Computed values

r2SCAN+rVV10 gives the reaction O-H* + Si(nPr)(OMe)3 → O-Si(nPr)(OMe)2* + MeOH (Si(nPr)(OMe)3 = trimethoxy(propyl)silane) on amorphous SiO₂ with 4.1 OH/nm² (A = 1.45 nm² per cell) (remark: one patch of a glass that a learned potential made; the slab has a lower form) a d_TS(H–O) of the bond formed in the reaction of 1.08 Å, a d_TS(Si–O) of the bond formed in the reaction of 2.09 Å, a d_TS(O–H) of the bond cleaved in the reaction of 1.36 Å, a d_TS(Si–O) of the bond cleaved in the reaction of 1.78 Å, a lower bound for the imaginary normal-mode frequency of the first-order saddle point of 345 1/cm and a ZPE contribution to the energy of the transition state measured from the separated reactants of 0.03 eV.